With r2SCAN+U, we obtain for Cu₁₅Mg₈CoO₃₂ (space group C2/m, #12) a compression modulus of 86 GPa. With r²SCAN, we obtain for Ag16Mg8ScGa7F56 (space group C2/m) a V/N of 13.0 Å3/atom. With the study of a defect (r2SCAN, against HSE06's band edges), we obtain for Zn substituting for Ag in Ag₂Ga₂Se₃S (space group C2, #5) a defect formation energy at mid-gap under the most favorable growth conditions of 0.42 eV. With r2SCAN+rVV10, we obtain for KPtSb2 (space group R3m) a total magnetic moment per atom of 0.00 μ_B/atom. Calculations on Ca₂GaGeN (space group P2₁/m, #11) with HSE yield a theoretical band gap of 0.40 eV. With r²SCAN, we obtain for a Fe₃GaAl₂(110) slab (space group Pmmm, #47) a work function of 4.48 eV. With PBEsol against the same mixture relaxed again, we obtain for SrCoGa₄ (space group Pmma, #51) (compare: mixture) a formation energy with respect to competing phases (PBEsol) of 17 meV/atom. With r²SCAN, we obtain for AcIr₂Ga₂ (space group P4/nmm, #129) a theoretical band gap of 0.00 eV.